With DFT (PBEsol), we obtain for TiAl5 in C2/m, #12 a density of states within about 0.2 eV of the Fermi level of 0.686 states/eV per atom and a resistivity times mean free path, ρλ (mean over directions) of 10.06 10⁻¹⁶ Ω m².